First-principles data

Formula, Space group, Case, Functional, ΔE_f [eV]
Te3Tm2, Fddd, "neutral V_Tm, 16g position, fractional coordinates 0.12, 0.12, 0.38, Tm-rich chemical potential", r²SCAN+rVV10, 6.20
FeSc6Te2, P-62m, "neutral V_Te, under tellurium-rich conditions", r²SCAN, 4.35
Co3Al3Si4, Im-3m, "neutral Co vacancy, Co-rich", r²SCAN, 2.46
stannite-type Cu2FeGeS4, -, "neutral V_Fe, under iron-rich conditions", r²SCAN, 1.44